Crystal, Space group, System, Functional, Remark, Result
Br1 Li10 N3, "P6̄m2, No. 187", -1% biaxial strain in the (0001) plane, DFT-PBEsol, -, energy difference ΔE with respect to the unstrained lattice 1.335 meV/atom; mean in-plane stress σ∥ (positive = tensile) -1.275 GPa
O2 S2 Sb4 Se1 Te1, "Cm, No. 8", -, r2SCAN+D3(BJ), -, V/N 23.9 Å^3/atom
Bi1 In1 O2, "P6₃/mmc, No. 194", -3.6% biaxial strain in the (11-20) plane, BEEF-vdW, without LO-TO splitting, ω_max(Γ) 531 1/cm
Ir2Rh3Al5, P4/mmm, -, MACE-MPA-0 (machine-learned potential), -, "elastic tensor component C44 123.7 GPa; Hill-averaged Poisson ratio 0.294; speed of sound (longitudinal, polycrystalline) 6.018 km s⁻¹; aggregate shear-wave velocity VS 3.250 km s⁻¹; Debye temperature derived from elastic moduli 453.0 K"